Computed values

Co5Ag6Cu in P3m1, No. 156, -3.6% biaxial strain in the (10-10) plane | DFT (PBE) | c lattice constant: 25.92 Å | density ρ: 9.902 g/cm^3 | average nearest-neighbour interatomic distance: 2.550 Å | shortest center-to-vertex distance in the Cu coordination polyhedron: 2.646 Å | longest center-to-vertex distance in the Cu coordination polyhedron: 2.792 Å | (10-10) out-of-plane strain: 3.452 %
fresnoite (Ba2TiSi2O8), -0.75% biaxial strain in the (100) plane | DFT-LDA | c lattice constant: 5.071 Å | density ρ: 4.637 g/cm^3 | average nearest-neighbour interatomic distance: 1.777 Å | shortest center-to-vertex distance in the Si coordination polyhedron: 1.587 Å | longest center-to-vertex distance in the Si coordination polyhedron: 1.654 Å | (100) out-of-plane strain: 0.604 %; vs observed: unstrained Ba2TiSi2O8 (fresnoite, P4bm): a = 8.518, c = 5.211 Å (single crystal, X-ray diffraction), density = 4.43 g/cm³
MnCoPtNi in Imma, No. 74 | DFT (PBEsol) (remark: doubtful) | c lattice constant: 5.129 Å | average nearest-neighbour interatomic distance: 2.564 Å | shortest center-to-vertex distance in the Pt coordination polyhedron: 2.564 Å
MgCdZn8Se10 in P3m1, No. 156, +3% biaxial strain in the (10-10) plane | r2SCAN meta-GGA | c lattice constant: 34.37 Å | density ρ: 4.913 g/cm^3 | average nearest-neighbour interatomic distance: 2.487 Å | shortest center-to-vertex distance in the Se coordination polyhedron: 2.472 Å | longest center-to-vertex distance in the Se coordination polyhedron: 2.698 Å | (10-10) out-of-plane strain: -2.442 %
MnFe2Al in I4/mmm, No. 139, -1% biaxial strain in the (100) plane | DFT (PBEsol) | c lattice constant: 5.534 Å | density ρ: 7.449 g/cm^3 | average nearest-neighbour interatomic distance: 2.398 Å | shortest center-to-vertex distance in the Mn coordination polyhedron: 2.398 Å | longest center-to-vertex distance in the Mn coordination polyhedron: 2.425 Å | (100) out-of-plane strain: 0.515 %
Cd3S2Se in P-3m1, No. 164, +1% biaxial strain in the (10-10) plane | DFT (PBEsol) | c lattice constant: 9.609 Å | density ρ: 6.384 g/cm^3 | average nearest-neighbour interatomic distance: 2.722 Å | shortest center-to-vertex distance in the Se coordination polyhedron: 2.793 Å | longest center-to-vertex distance in the Se coordination polyhedron: 2.809 Å | (10-10) out-of-plane strain: -0.985 %
Ga2Al3As4Sb in R3m, No. 160, +3.6% biaxial strain in the (10-10) plane | DFT (PBE) | c lattice constant: 52.45 Å | density ρ: 4.065 g/cm^3 | average nearest-neighbour interatomic distance: 2.534 Å | shortest center-to-vertex distance in the Ga coordination polyhedron: 2.521 Å | longest center-to-vertex distance in the Ga coordination polyhedron: 2.573 Å | (10-10) out-of-plane strain: -2.005 %
Rb3TiF7 in P4/mbm, No. 127, -1% uniaxial strain along [100] | DFT (PBE) | c lattice constant: 6.053 Å | density ρ: 3.501 g/cm^3 | average nearest-neighbour interatomic distance: 2.264 Å | shortest center-to-vertex distance in the Rb coordination polyhedron: 2.826 Å | longest center-to-vertex distance in the Rb coordination polyhedron: 3.127 Å | mean strain normal to the load axis: 0.345 %; vs observed: unstrained Rb3TiF7 (K3SiF7 type, P4/mbm): a = 8.202, c = 5.979 Å; unstrained Rb3TiF7 (phase not stated): density = 3.63 g/cm³
Al2GaP2As in P3m1, +3% biaxial strain in the (10-10) plane | DFT (PBE) | c lattice constant: 9.958 Å | density ρ: 3.181 g/cm^3 | average nearest-neighbour interatomic distance: 2.424 Å | shortest center-to-vertex distance in the Ga coordination polyhedron: 2.442 Å | longest center-to-vertex distance in the Ga coordination polyhedron: 2.484 Å | (10-10) out-of-plane strain: -1.706 %
WMoN2 in P3m1, No. 156, -1% biaxial strain in the (10-10) plane | DFT (PBE) | c lattice constant: 6.295 Å | density ρ: 10.82 g/cm^3 | average nearest-neighbour interatomic distance: 1.981 Å | shortest center-to-vertex distance in the Mo coordination polyhedron: 1.988 Å | longest center-to-vertex distance in the Mo coordination polyhedron: 2.053 Å | (10-10) out-of-plane strain: 1.387 %
1T-NiTe2 in P-3m1, +0.75% biaxial strain in the (10-10) plane | PBE+D3(BJ) | c lattice constant: 5.159 Å | density ρ: 7.910 g/cm^3 | average nearest-neighbour interatomic distance: 2.576 Å | shortest center-to-vertex distance in the Te coordination polyhedron: 2.576 Å | longest center-to-vertex distance in the Te coordination polyhedron: 2.581 Å | (10-10) out-of-plane strain: -0.548 %; vs observed: unstrained NiTe2 (melonite, P-3m1): density = 7.575 g/cm³ (X-ray density); unstrained NiTe2 (melonite, cadmium iodide type, P-3m1): a = 3.869, c = 5.308 Å
Ag4SbAs in P4mm, No. 99, -3% uniaxial strain along [100] | DFT (PBE) | c lattice constant: 6.833 Å | density ρ: 8.561 g/cm^3 | average nearest-neighbour interatomic distance: 2.783 Å | shortest center-to-vertex distance in the Sb coordination polyhedron: 2.761 Å | longest center-to-vertex distance in the Sb coordination polyhedron: 3.008 Å | mean strain normal to the load axis: 1.257 %
NiAgIn3 in P3m1, +1% biaxial strain in the (10-10) plane | DFT (PBE) | c lattice constant: 5.601 Å | density ρ: 8.096 g/cm^3 | average nearest-neighbour interatomic distance: 2.754 Å | shortest center-to-vertex distance in the Ni coordination polyhedron: 2.703 Å | longest center-to-vertex distance in the Ni coordination polyhedron: 3.147 Å | (10-10) out-of-plane strain: -0.937 %
Ta3V7Ge6 in P-62m, +3% biaxial strain in the (10-10) plane | DFT (PBEsol) | c lattice constant: 5.075 Å | density ρ: 9.255 g/cm^3 | average nearest-neighbour interatomic distance: 2.524 Å | shortest center-to-vertex distance in the Ta coordination polyhedron: 2.570 Å | longest center-to-vertex distance in the Ta coordination polyhedron: 3.321 Å | (10-10) out-of-plane strain: -1.841 %
Bi4P2Te5Se in P3m1, No. 156, +1% biaxial strain in the (10-10) plane | DFT (PBEsol) | c lattice constant: 23.14 Å | density ρ: 7.622 g/cm^3 | average nearest-neighbour interatomic distance: 2.920 Å | shortest center-to-vertex distance in the P coordination polyhedron: 2.761 Å | longest center-to-vertex distance in the P coordination polyhedron: 2.893 Å | (10-10) out-of-plane strain: -0.804 %
InGa2AlAs4 in P-4m2, No. 115, -1.2% uniaxial strain along [100] | DFT (PBEsol) | c lattice constant: 11.62 Å | density ρ: 5.053 g/cm^3 | average nearest-neighbour interatomic distance: 2.474 Å | shortest center-to-vertex distance in the As coordination polyhedron: 2.450 Å | longest center-to-vertex distance in the As coordination polyhedron: 2.599 Å | mean strain normal to the load axis: 0.299 %
Cd5S2Se2Te in I-4m2, No. 119, +0.75% biaxial strain in the (100) plane | DFT (PBEsol) | c lattice constant: 30.41 Å | density ρ: 5.383 g/cm^3 | average nearest-neighbour interatomic distance: 2.605 Å | shortest center-to-vertex distance in the S coordination polyhedron: 2.555 Å | longest center-to-vertex distance in the S coordination polyhedron: 2.565 Å | (100) out-of-plane strain: -0.730 %
Al3V3N8 in P-6, No. 174, +1.6% uniaxial strain along [1-100] | DFT (PBEsol) | c lattice constant: 3.107 Å | density ρ: 3.295 g/cm^3 | average nearest-neighbour interatomic distance: 1.778 Å | shortest center-to-vertex distance in the N coordination polyhedron: 1.729 Å | longest center-to-vertex distance in the N coordination polyhedron: 1.936 Å | mean strain normal to the load axis: -0.616 %
Fe2Co3Ga in P4/mmm, No. 123, -1.5% biaxial strain in the (100) plane | DFT (PBEsol) | c lattice constant: 8.252 Å | density ρ: 8.992 g/cm^3 | average nearest-neighbour interatomic distance: 2.417 Å | shortest center-to-vertex distance in the Ga coordination polyhedron: 2.461 Å | longest center-to-vertex distance in the Ga coordination polyhedron: 2.461 Å | (100) out-of-plane strain: 1.929 %
HfVN2 in P4/mmm, No. 123, -3.6% uniaxial strain along [100] | DFT (PBE) (remark: not the ground state) | c lattice constant: 4.397 Å | density ρ: 10.30 g/cm^3 | average nearest-neighbour interatomic distance: 2.174 Å | shortest center-to-vertex distance in the V coordination polyhedron: 2.174 Å | longest center-to-vertex distance in the V coordination polyhedron: 2.199 Å | mean strain normal to the load axis: 0.961 %
CdMnTe2 in R3m, No. 160, -2.25% uniaxial strain along [11-20] | DFT (PBE) (remark: not the ground state) | c lattice constant: 22.42 Å | density ρ: 5.186 g/cm^3 | average nearest-neighbour interatomic distance: 2.765 Å | shortest center-to-vertex distance in the Te coordination polyhedron: 2.727 Å | longest center-to-vertex distance in the Te coordination polyhedron: 2.861 Å | mean strain normal to the load axis: 0.771 %
HfTiS4 in I-4m2, No. 119, +1.5% biaxial strain in the (100) plane | r2SCAN meta-GGA | c lattice constant: 10.91 Å | density ρ: 4.390 g/cm^3 | average nearest-neighbour interatomic distance: 2.435 Å | shortest center-to-vertex distance in the S coordination polyhedron: 2.386 Å | longest center-to-vertex distance in the S coordination polyhedron: 2.531 Å | (100) out-of-plane strain: -0.674 %
Sb2OSe2 in P4/nmm, -1% uniaxial strain along [100] | PBE+D3(BJ) | c lattice constant: 14.07 Å | density ρ: 6.359 g/cm^3 | average nearest-neighbour interatomic distance: 2.510 Å | shortest center-to-vertex distance in the O coordination polyhedron: 2.304 Å | longest center-to-vertex distance in the O coordination polyhedron: 2.324 Å | mean strain normal to the load axis: 0.371 %
Ti2PtSe2Te4 in P3m1, No. 156, -3% uniaxial strain along [11-20] | rev-vdW-DF2 | c lattice constant: 18.30 Å | density ρ: 7.093 g/cm^3 | average nearest-neighbour interatomic distance: 2.650 Å | shortest center-to-vertex distance in the Se coordination polyhedron: 2.564 Å | longest center-to-vertex distance in the Se coordination polyhedron: 2.597 Å | mean strain normal to the load axis: 1.164 %
HfSiC2 in P6_3mc, No. 186 | DFT (PBE) (remark: doubtful) | c lattice constant: 11.18 Å
trigonal Se, +1.6% biaxial strain in the (10-10) plane | PBE+D3(BJ) | c lattice constant: 5.215 Å | density ρ: 5.351 g/cm^3 | shortest center-to-vertex distance in the Se coordination polyhedron: 2.447 Å | longest center-to-vertex distance in the Se coordination polyhedron: 2.455 Å | (10-10) out-of-plane strain: -1.900 %; vs observed: unstrained Se (grey, hexagonal (A8), P3121): a = 4.364, c = 4.959 Å (293 K); unstrained Se (hexagonal (metallic), P3121): density = 4.79 g/cm³
Bi2RuFeO6 in R3, No. 146, -3% biaxial strain in the (11-20) plane | DFT (PBEsol) | c lattice constant: 12.89 Å | density ρ: 9.454 g/cm^3 | average nearest-neighbour interatomic distance: 2.051 Å | shortest center-to-vertex distance in the Bi coordination polyhedron: 2.309 Å | longest center-to-vertex distance in the Bi coordination polyhedron: 2.517 Å | (11-20) out-of-plane strain: 3.429 %
La2RuCuSb4 in P-4m2, No. 115, +1% biaxial strain in the (100) plane | DFT (PBE) | c lattice constant: 10.34 Å | density ρ: 7.494 g/cm^3 | average nearest-neighbour interatomic distance: 2.951 Å | shortest center-to-vertex distance in the Sb coordination polyhedron: 2.646 Å | longest center-to-vertex distance in the Sb coordination polyhedron: 3.436 Å | (100) out-of-plane strain: -0.984 %
AlBAs2 in P-3m1, No. 164 | PBE+D3(BJ) (remark: doubtful) | c lattice constant: 13.88 Å
Sn2GeSiO8 in I-4, No. 82, +1.5% biaxial strain in the (100) plane | DFT (PBEsol) | c lattice constant: 10.86 Å | density ρ: 6.297 g/cm^3 | average nearest-neighbour interatomic distance: 1.789 Å | shortest center-to-vertex distance in the Sn coordination polyhedron: 2.063 Å | longest center-to-vertex distance in the Sn coordination polyhedron: 2.300 Å | (100) out-of-plane strain: -1.413 %
macedonite (PbTiO3), +2.4% biaxial strain in the (001) plane | DFT (PBEsol) (remark: doubtful) | c lattice constant: 4.002 Å | density ρ: 7.987 g/cm^3 | longest center-to-vertex distance in the Pb coordination polyhedron: 2.831 Å | (001) out-of-plane strain: -4.538 %; vs observed: unstrained PbTiO3 (macedonite, tetragonal perovskite, P4mm): density = 7.82 g/cm³; unstrained PbTiO3 (tetragonal perovskite, P4mm): a = 3.902, c = 4.156 Å (single crystal, 298 K, neutron diffraction)
PtNi2CoAl2 in P4mm, No. 99 | DFT (PBE) (remark: doubtful) | c lattice constant: 9.088 Å